Task: estimate the r2SCAN result for a neutral Sn interstitial in SnGe7Si4 in Pm (24-atom cell).
Answer: maximum atomic displacement in the host lattice 1.607 Å